At the r2SCAN+rVV10 level, Pca2₁ Hf0.5Zr0.5O2 with Mg on 6.25% and W on 6.25% of the cation sites (zero pressure, one Hf14Zr14Mg2W2O64 SQS) shows an average AIM (Bader) charge of Mg of 1.77 e, an average AIM (Bader) charge of Hf of 2.73 e, an average AIM (Bader) charge of Zr of 2.69 e, an average AIM (Bader) charge of W of 3.14 e and an average AIM (Bader) charge of O of -1.34 e.
According to r2SCAN+rVV10, polar orthorhombic (Pca21) Hf0.5Zr0.5O2 with Mg on 6.25% of the cation sites and compensating vacancies on 3.12% of the O sites (clamped to the polar phase's (001) plane at +2% biaxial strain, in its own lowest orientation, one quasi-random Hf15Zr15Mg2O62 cell) has an average AIM (Bader) charge of Mg of 1.77 e, an average AIM (Bader) charge of Hf of 2.73 e, an average AIM (Bader) charge of Zr of 2.69 e and an average AIM (Bader) charge of O of -1.37 e.